First-principles data

## C11H11NO5Zn (P21)
r²SCAN+rVV10 results
hole effective mass along the b axis: 4.2 m_0
valence-band hole effective mass at an angle of 18° to a: 24 m_0

## ZnNiCoO(PO4)2 (Pnma)
r²SCAN+U results
hole effective mass along the b axis: 2.0 m_0
hole eff. mass (a direction): 9.2 m_0
m*h,∥c: 12 m_0